Computed values

The (011) surface of NdGaTe2 (space group P21/m) was studied in r2SCAN+rVV10 (remark: 4f levels left out), where its E_vac − E_VBM equals 4.8 eV. Ca2In2O5 (space group Ima2, No. 46) was studied in r²SCAN, where its computed E_gap equals 1.5 eV. The (221) surface of AuCu3-type YIn3 (space group Pm-3m) was studied in r²SCAN, where its electron work function equals 3.9 eV. Within DD-r2SCANH, MgScAlO4 (space group R3m, No. 160) is found to have a computed E_gap of 7.7 eV. Within HSE, LaPr3Ga4O12 (space group Pm, No. 6) is found to have a V/N of 12 A^3/atom. LiBaYTe3 (space group Cmcm, No. 63) was studied in r2SCAN+rVV10, where its magnetic moment equals 0.0 Bohr magnetons per atom. Within r²SCAN, Hf3In5 (space group Cmmm, No. 65) is found to have an E_form of -0.2 eV per atom. NaTiO(AsO4) (space group P21/c) was studied in r2SCAN+rVV10, where its V/N equals 12 A^3/atom. ordered In0.75Ga0.25P (space group P-43m, No. 215) was studied in r²SCAN, where its high-frequency dielectric constant ε∞ (r2SCAN) equals 9.71. a GaAl2P3(010) slab (space group Cc, No. 9) was studied in r²SCAN, where its specific surface energy equals 1.0 J m⁻². Within r²SCAN, a Fe3Ni2(103) slab (space group I4/mmm, No. 139) is found to have an electron work function of 4.5 eV. HfSe (space group P4/nmm, No. 129) was studied in r²SCAN, where its V/N equals 20 A^3/atom. Within derived from HSE06, and from the study of self-trapping (r2SCAN+rVV10, with the carrier's self-interaction removed), with any spin-orbit correction, C3H4O2N2 (space group C2/c) is found to have a computed bandgap with any SOC correction, minus the depth of the hole polaron level of 4.33 eV. Y4In2O9 (space group P21/c, No. 14) was studied in HSE, where its computed E_gap equals 3.8 eV. CuCd2GaTe4 (space group Pmn21, No. 31) was studied in the study of doping limits (r2SCAN+rVV10, against HSE06's band edges), where its depth of the n-type pinning level below the bottom of the conduction band equals 0.624 eV and its p-type pinning level E_pin − E_VBM equals 0.11 eV. Within r²SCAN, CaPd4P3 (space group Pnma, No. 62) is found to have a density ρ of 6.74 g/cc, a decomposition energy (negative if stable) of 145 meV per atom, an E_coh per atom of 4.21 eV per atom and a DOS at EF of 0.60 per eV per atom.